Relaxed structures from a DFT study of an ordered monolayer of the phosphonic acid C6H6F9O3P (R-PO(OH)2 → RPO3H* + H*, R = 1H,1H,2H,2H-perfluorohexyl, H* on a surface anion) on bare monoclinic WO3(001)

They can include metastable forms, forms that only their symmetry keeps from distorting, and reference structures, such as a clean host or a free molecule. Many lattices were held, and may come from another functional. Learned potentials proposed many of the starting structures, and made any amorphous part.

A slab (12 C, 18 F, 12 H, 54 O, 2 P and 16 W atoms), relaxed in rev-vdW-DF2 with the first 32 atoms held:
114
Lattice="5.1873 5.2081 0 -5.2289 5.2081 0 0 0 48" pbc="T T F"
O -1.098 1.441 1.007
O -0.805 6.32 1
O -2.29 4.812 2.746
O 2.88 4.854 2.699
W -1.08 6.256 2.661
W 4.048 6.331 2.661
O -4.856 5.127 2.781
O -2.564 7.489 2.782
O 0.109 2.528 3.24
O 0.368 5.108 3.168
O 2.628 7.508 3.171
O 0.051 7.768 3.194
W 1.564 3.659 3.407
W -3.744 3.763 3.408
O 4.067 5.947 4.964
O -1.424 6.228 4.976
O 1.916 3.687 5.095
O -3.694 4.072 5.104
W -1.072 1.102 6.664
O 0.459 2.131 6.727
O -2.209 2.538 6.728
O 0.05 4.708 6.725
W -1.014 6.202 6.665
O 0.395 7.387 6.666
O 2.626 5.152 7.223
O -2.19 7.699 7.233
O -0.018 9.959 7.222
W 1.601 3.622 7.293
W -3.709 3.694 7.293
O -2.533 5.107 7.284
O -0.984 1.367 8.868
O -0.675 6.237 8.857
O 1.207 3.575 9.014
O 1.51 8.464 9.003
O 3.14 4.641 10.555
W -1.012 6.185 10.599
W 4.216 6.159 10.595
O -2.025 4.606 10.654
O -4.624 5.142 10.654
O -2.559 7.242 10.656
O 0.575 5.16 11.09
O 2.66 7.227 11.099
O 0.016 7.758 11.102
O 0.077 2.505 11.193
W 1.589 3.585 11.153
W 1.596 8.765 11.151
O 4.21 5.841 12.77
O -1.233 6.098 12.789
O 1.998 3.578 12.876
O -3.545 3.88 12.891
W -0.946 0.955 14.517
W -0.872 6.061 14.528
O 0.649 7.164 14.534
O 0.685 1.923 14.574
O -1.972 2.502 14.561
O 0.136 4.495 14.586
W 1.746 3.459 15.035
W -3.571 3.56 15.039
O -2.476 5.077 15.029
O 2.701 5.095 14.976
O -1.93 7.665 14.961
O 0.057 9.758 14.97
O -0.828 1.22 16.657
O -0.591 6.078 16.661
O 1.505 3.44 16.808
O 1.693 8.473 16.803
H 2.787 4.022 17.601
H -2.941 4.515 17.661
H 2.157 7.35 17.726
H 0.413 3.928 17.769
P -1.036 5.586 18.025
P 3.837 5.936 17.993
O 3.601 4.386 18.087
O -2.577 5.313 18.171
O -0.311 4.247 18.422
O 2.466 6.611 18.367
H 0.553 1.813 18.857
H 0.153 7.424 18.861
C -0.711 6.86 19.241
H -1.573 7.542 19.217
C -0.128 1.055 19.27
H -4.772 5.34 19.401
H -1.336 2.422 20.472
C -0.717 1.521 20.605
H 0.36 5.62 20.691
C -0.451 6.364 20.665
F 1.245 2.816 21.025
F 1.133 8.107 21.049
H -1.351 5.907 21.106
H 3.843 5.95 21.066
C -0.04 7.544 21.53
F -1.001 8.537 21.479
C 0.407 1.854 21.569
F -4.036 5.949 21.801
F -0.697 3.62 22.672
C -0.115 2.401 22.932
F 1.177 6.196 23.035
C 0.19 7.151 23.018
F -1.086 1.551 23.39
F -0.972 6.589 23.478
F 1.926 3.42 23.62
F -3.383 3.597 23.599
F -0.338 9.286 23.95
C 0.601 8.296 23.996
C 0.938 2.589 24.068
F -3.747 6.585 24.379
F -0.189 4.396 25.202
C 0.384 3.189 25.403
C 0.746 7.875 25.496
F 1.636 6.868 25.634
F -0.53 2.361 25.956
F -0.443 7.488 26.006
F 1.19 8.944 26.196
F 1.417 3.335 26.262

A slab (12 C, 18 F, 12 H, 54 O, 2 P and 16 W atoms), relaxed in rev-vdW-DF2 with the first 32 atoms held:
114
Lattice="5.1873 5.2081 0 -5.2289 5.2081 0 0 0 48" pbc="T T F"
O -1.098 1.441 1.007
O -0.805 6.32 1
O -2.29 4.812 2.746
O 2.88 4.854 2.699
W -1.08 6.256 2.661
W 4.048 6.331 2.661
O -4.856 5.127 2.781
O -2.564 7.489 2.782
O 0.109 2.528 3.24
O 0.368 5.108 3.168
O 2.628 7.508 3.171
O 0.051 7.768 3.194
W 1.564 3.659 3.407
W -3.744 3.763 3.408
O 4.067 5.947 4.964
O -1.424 6.228 4.976
O 1.916 3.687 5.095
O -3.694 4.072 5.104
W -1.072 1.102 6.664
O 0.459 2.131 6.727
O -2.209 2.538 6.728
O 0.05 4.708 6.725
W -1.014 6.202 6.665
O 0.395 7.387 6.666
O 2.626 5.152 7.223
O -2.19 7.699 7.233
O -0.018 9.959 7.222
W 1.601 3.622 7.293
W -3.709 3.694 7.293
O -2.533 5.107 7.284
O -0.984 1.367 8.868
O -0.675 6.237 8.857
O 1.208 3.574 9.014
O 1.508 8.464 9.003
O 3.142 4.64 10.554
W -1.011 6.182 10.599
W 4.216 6.16 10.595
O -2.024 4.604 10.652
O -4.625 5.141 10.658
O -2.558 7.241 10.66
O 0.576 5.16 11.087
O 2.659 7.225 11.092
O 0.016 7.758 11.103
O 0.077 2.506 11.191
W 1.591 3.585 11.152
W 1.595 8.765 11.151
O 4.202 5.844 12.773
O -1.229 6.089 12.793
O 1.995 3.584 12.876
O -3.534 3.87 12.892
W -0.935 0.949 14.522
W -0.877 6.06 14.534
O 0.653 7.153 14.542
O 0.689 1.918 14.571
O -1.966 2.495 14.582
O 0.132 4.492 14.601
W 1.745 3.462 15.037
O -2.477 5.074 15.033
O 2.704 5.091 14.986
O -1.93 7.665 14.956
W 1.62 8.758 15.041
O 0.059 9.746 14.957
O -0.798 1.188 16.667
O -0.603 6.087 16.681
O 1.503 3.427 16.808
O 1.686 8.471 16.805
H 2.783 3.992 17.604
H 0.375 3.892 17.747
H -2.973 4.524 17.66
H 2.157 7.328 17.698
P -1.057 5.562 18.029
P 3.836 5.905 17.99
O 3.598 4.354 18.088
O -2.603 5.318 18.173
O 2.453 6.575 18.329
O -0.368 4.191 18.385
H 0.483 1.832 18.952
H 0.258 7.238 19.002
H -1.469 7.555 19.21
C -0.173 1.025 19.308
C -0.697 6.777 19.292
H -4.782 5.33 19.415
H -1.464 2.295 20.524
C -0.833 1.401 20.637
C -0.616 6.233 20.721
H 0.132 5.428 20.804
H 3.722 5.793 21.022
H -1.586 5.838 21.064
F 1.079 2.7 21.227
F 1.023 7.875 21.271
F -1.112 8.401 21.58
C 0.23 1.7 21.677
C -0.206 7.359 21.656
F -4.208 5.797 21.901
F -0.977 3.387 22.795
C -0.38 2.172 23.033
C -0.091 6.909 23.142
F 0.866 5.925 23.191
F 3.834 6.488 23.395
F -1.295 6.362 23.503
F 1.611 3.179 23.871
F 1.495 8.537 23.859
F -0.661 8.998 24.145
C 0.606 2.328 24.233
C 0.279 8.009 24.186
F -4.087 6.317 24.533
F -0.589 4.094 25.361
C -0.03 2.879 25.552
C 0.367 7.525 25.671
F 1.276 6.535 25.809
F -0.976 2.033 26.016
F -0.833 7.087 26.108
F 0.75 8.574 26.436
F 0.946 2.993 26.48

A slab (12 C, 18 F, 12 H, 54 O, 2 P and 16 W atoms), relaxed in rev-vdW-DF2 with the first 32 atoms held:
114
Lattice="5.1873 5.2081 0 -5.2289 5.2081 0 0 0 48" pbc="T T F"
O -1.098 1.441 1.007
O -0.805 6.32 1
O -2.29 4.812 2.746
O 2.88 4.854 2.699
W -1.08 6.256 2.661
W 4.048 6.331 2.661
O -4.856 5.127 2.781
O -2.564 7.489 2.782
O 0.109 2.528 3.24
O 0.368 5.108 3.168
O 2.628 7.508 3.171
O 0.051 7.768 3.194
W 1.564 3.659 3.407
W -3.744 3.763 3.408
O 4.067 5.947 4.964
O -1.424 6.228 4.976
O 1.916 3.687 5.095
O -3.694 4.072 5.104
W -1.072 1.102 6.664
O 0.459 2.131 6.727
O -2.209 2.538 6.728
O 0.05 4.708 6.725
W -1.014 6.202 6.665
O 0.395 7.387 6.666
O 2.626 5.152 7.223
O -2.19 7.699 7.233
O -0.018 9.959 7.222
W 1.601 3.622 7.293
W -3.709 3.694 7.293
O -2.533 5.107 7.284
O -0.984 1.367 8.868
O -0.675 6.237 8.857
O 1.205 3.578 9.014
O 1.5 8.466 9.003
O -2.03 4.603 10.648
O 3.138 4.636 10.558
W -1.021 6.18 10.597
W 4.206 6.161 10.595
O -4.63 5.139 10.679
O -2.565 7.24 10.655
O 0.565 5.158 11.098
O 2.649 7.218 11.065
O 0.009 7.754 11.108
W 1.587 8.761 11.148
O 0.072 2.504 11.191
W 1.584 3.585 11.156
O 4.172 5.864 12.769
O -1.263 6.104 12.797
O 1.991 3.576 12.88
O -3.501 3.83 12.892
W -0.886 0.9 14.523
O 0.683 1.917 14.54
W -0.918 6.061 14.536
O 0.106 4.489 14.595
O 0.633 7.13 14.55
O -1.963 2.463 14.667
O 0.057 9.706 14.875
W 1.722 3.5 15.047
O -2.501 5.06 15.035
O 2.693 5.086 14.991
O -1.959 7.656 14.99
W 1.645 8.703 15.041
O -0.722 1.027 16.656
O -0.612 6.024 16.691
O 1.44 3.396 16.81
O 1.633 8.486 16.815
H -2.832 4.541 17.583
H 2.626 2.832 17.704
H 0.26 3.096 17.798
H 2.077 7.357 17.77
P -1.341 6.229 18.003
P -1.089 1.402 18.072
O -2.645 5.356 18.147
O -1.832 7.697 18.273
O -0.506 2.831 18.42
O 2.56 6.677 18.365
H 4.226 4.44 18.957
H 0.504 5.155 19.01
H -4.628 5.289 18.996
C 4.716 5.392 19.218
C -0.231 5.889 19.372
H 0.317 6.822 19.579
H -1.528 4.479 20.416
C -0.939 5.383 20.632
C 4.503 5.747 20.694
H 3.44 5.918 20.926
H -0.126 1.448 20.968
H -1.617 6.144 21.048
F 0.959 4.06 21.222
F -4.126 4.257 21.23
F -1.012 8.683 21.347
C -0.24 9.811 21.564
C 0.087 5.033 21.694
F 0.864 6.132 22.001
F -1.14 3.278 22.682
C -0.564 4.485 23.002
C -0.266 10.155 23.082
F 0.668 0.764 23.271
F -1.559 5.346 23.379
F 3.706 5.401 23.383
F 1.317 8.503 23.759
F 1.399 3.435 23.855
F -0.845 8.014 23.953
C 0.086 9.006 24.075
C 0.387 4.277 24.222
F 0.92 5.479 24.586
F -0.876 2.49 25.244
C -0.287 3.679 25.502
C 0.125 9.412 25.584
F -4.134 5.158 25.811
F -1.216 4.527 25.992
F 4.147 4.656 25.992
F 0.446 8.316 26.31
F 0.671 3.493 26.438

A slab (6 C, 9 F, 6 H, 51 O, 1 P and 16 W atoms), relaxed in rev-vdW-DF2 with the first 32 atoms held:
89
Lattice="5.1873 5.2081 0 -5.2289 5.2081 0 0 0 48" pbc="T T F"
O -1.098 1.441 1.007
O -0.805 6.32 1
O -2.29 4.812 2.746
O 2.88 4.854 2.699
W -1.08 6.256 2.661
W 4.048 6.331 2.661
O -4.856 5.127 2.781
O -2.564 7.489 2.782
O 0.109 2.528 3.24
O 0.368 5.108 3.168
O 2.628 7.508 3.171
O 0.051 7.768 3.194
W 1.564 3.659 3.407
W -3.744 3.763 3.408
O 4.067 5.947 4.964
O -1.424 6.228 4.976
O 1.916 3.687 5.095
O -3.694 4.072 5.104
W -1.072 1.102 6.664
O 0.459 2.131 6.727
O -2.209 2.538 6.728
O 0.05 4.708 6.725
W -1.014 6.202 6.665
O 0.395 7.387 6.666
O 2.626 5.152 7.223
O -2.19 7.699 7.233
O -0.018 9.959 7.222
W 1.601 3.622 7.293
W -3.709 3.694 7.293
O -2.533 5.107 7.284
O -0.984 1.367 8.868
O -0.675 6.237 8.857
O 1.203 3.567 9.013
O 1.512 8.46 9.002
O 3.123 4.639 10.541
W 4.212 6.143 10.578
W -1.006 6.177 10.602
O -2.03 4.604 10.656
O -4.631 5.122 10.655
O -2.552 7.243 10.661
O 0.562 5.139 11.107
O 2.676 7.222 11.113
O 0.029 7.741 11.12
O 0.084 2.471 11.221
W 1.588 3.565 11.177
W 1.604 8.759 11.175
O 4.192 5.726 12.734
O -1.279 6.099 12.799
O 2.005 3.576 12.896
O -3.527 3.877 12.913
W 4.284 6.063 14.448
W -0.893 6.085 14.536
O 0.601 7.21 14.491
O 0.617 1.912 14.627
O 0.166 4.53 14.577
O -1.963 2.393 14.692
O -1.999 7.623 15.012
W -3.515 3.504 15.123
W 1.709 3.5 15.129
O -2.433 5.016 15.085
O 2.765 5.079 15.129
O 0.08 9.79 15.078
O -0.533 6.046 16.643
O 1.393 3.364 16.844
O 1.634 8.367 16.835
H 2.178 2.21 17.726
H 0.447 8.113 17.861
H -0.945 3.557 17.975
P -1.023 6.51 18.004
O -2.575 6.64 18.156
O -0.388 7.892 18.391
F 3.822 6.391 18.464
H -2.357 4.049 18.942
C -1.261 3.947 18.954
H 0.514 5.189 19.197
C -0.582 5.29 19.235
F 2.709 4.09 19.602
C -1.544 1.539 19.78
C -0.898 2.931 20.012
F 2.292 6.864 20.001
F 0.468 2.726 20.063
F -5.043 5.139 20.103
H -0.86 5.694 20.222
C 4.218 5.591 20.67
C 3.235 4.388 20.813
F -1.289 3.375 21.259
F -1.34 8.515 21.29
F 2.23 4.689 21.665
F -0.689 0.841 21.923

A slab (6 C, 9 F, 6 H, 51 O, 1 P and 16 W atoms), relaxed in rev-vdW-DF2 with the first 32 atoms held:
89
Lattice="5.1873 5.2081 0 -5.2289 5.2081 0 0 0 48" pbc="T T F"
O -1.098 1.441 1.007
O -0.805 6.32 1
O -2.29 4.812 2.746
O 2.88 4.854 2.699
W -1.08 6.256 2.661
W 4.048 6.331 2.661
O -4.856 5.127 2.781
O -2.564 7.489 2.782
O 0.109 2.528 3.24
O 0.368 5.108 3.168
O 2.628 7.508 3.171
O 0.051 7.768 3.194
W 1.564 3.659 3.407
W -3.744 3.763 3.408
O 4.067 5.947 4.964
O -1.424 6.228 4.976
O 1.916 3.687 5.095
O -3.694 4.072 5.104
W -1.072 1.102 6.664
O 0.459 2.131 6.727
O -2.209 2.538 6.728
O 0.05 4.708 6.725
W -1.014 6.202 6.665
O 0.395 7.387 6.666
O 2.626 5.152 7.223
O -2.19 7.699 7.233
O -0.018 9.959 7.222
W 1.601 3.622 7.293
W -3.709 3.694 7.293
O -2.533 5.107 7.284
O -0.984 1.367 8.868
O -0.675 6.237 8.857
O 1.22 3.553 9.016
O 1.514 8.463 9.003
O 3.143 4.636 10.555
W -0.977 6.162 10.605
W 4.216 6.151 10.581
O -2.02 4.603 10.653
O -4.621 5.131 10.656
O -2.534 7.238 10.715
O 0.59 5.145 11.057
O 2.684 7.226 11.12
O 0.037 7.743 11.124
O 0.089 2.481 11.215
W 1.607 3.556 11.179
W 1.606 8.768 11.18
O 4.23 5.735 12.749
O -1.183 6.026 12.805
O 1.96 3.628 12.908
O -3.521 3.888 12.916
W -0.888 0.889 14.46
O 0.647 7.207 14.532
W -0.867 6.106 14.552
O 0.649 1.921 14.667
O -1.937 2.415 14.655
O 0.188 4.541 14.737
O -1.959 7.656 14.875
W -3.512 3.53 15.149
O -2.411 5.036 15.097
O 0.106 9.806 15.123
W 1.748 3.507 15.15
O 2.798 5.096 15.152
O -0.619 6.258 16.672
O 1.585 3.288 16.876
O 1.766 8.384 16.857
H -2.219 3.883 17.778
H -2.923 7.332 17.758
P -1.218 5.864 18.01
H 1.688 5.939 18.035
O -1.424 4.324 18.209
O -2.6 6.545 18.301
F 4.047 5.512 18.5
H 1.211 4.542 19.03
C 1.305 5.64 19.023
C -0.048 6.31 19.287
H 0.048 7.406 19.256
F -4.058 4.424 19.591
C 3.712 5.368 19.826
F 0.148 1.887 20.088
F 3.59 4.022 20.08
C 2.327 6.028 20.063
F 2.538 7.395 20.076
H -0.471 6.023 20.263
C -0.297 0.742 20.68
C -4.322 4.965 20.803
F -3.226 5.624 21.239
F 1.897 5.672 21.326
F 0.588 9.18 21.676
F -0.726 1.038 21.94
